Computed values

Within r2SCAN, Ag6VF12 (space group R-3) is found to have an electron effective mass for density of states calculations of 6.6 m_e, a conduction-band effective DOS at 300 K of 4.2e+20 per cm³, a separation between the lowest conduction band and the next one of the same spin of 0.15 eV, a mh* of 17 m_e, a density-of-states mass md* for holes of 19 m_e and an effective valence band density of states (300 K) of 2.1e+21 per cm³.
Within r2SCAN, YTaGe (space group P4/nmm) is found to have a logarithmic volume derivative of the magnetic moment of -0.28 and a bulk modulus B of 111 GPa.
Ba₂RhSb (space group Amm2) was studied in r2SCAN+rVV10, where its theoretical density equals 6.20 g/cc.
Within r2SCAN, BaPd₃As (space group P4/nmm) is found to have a reflectivity for light of wavelength 450 nm of 37 %, a reflectivity for light of wavelength 550 nm of 49 %, a reflectivity for light of wavelength 633 nm of 50 % and a reflectivity for light of wavelength 650 nm of 50 %.
Within r2SCAN+rVV10, Ba₂NiBi₅ (space group I4mm) is found to have a maximum ρλ over the transport axes of 35.5 ×10⁻¹⁶ Ω m².
Within r2SCAN, WCo2Ni (space group I4/mmm) is found to have a CIE 1976 lightness of 81, a CIELAB red-green coordinate a* of 0.00, a CIELAB b* (+ yellow, − blue) of -4 and a metric chroma C*ab of 4.
Within r2SCAN, Li5Cr2N5 (space group P-1) is found to have a Drude plasma frequency of 0.51 eV, an rms electron group velocity at EF of 1.15 ×10⁵ m/s, a λ × ρ0 of 251 ×10⁻¹⁶ Ω m², an ωp,min of 0.27 eV, a highest plasma frequency ωp in any direction of 0.74 eV and a resistivity–mean free path product along the best axis of 131 ×10⁻¹⁶ Ω m².
Within r2SCAN, Li₃PaSe₄ (space group P2/c) is found to have a shear modulus G of 18.3 GPa, an elastic modulus of 46.7 GPa, a Poisson's ratio of 0.28, a theoretical density of 5.30 g/cc, a bulk modulus B of 34.5 GPa and a universal anisotropic index of 0.23.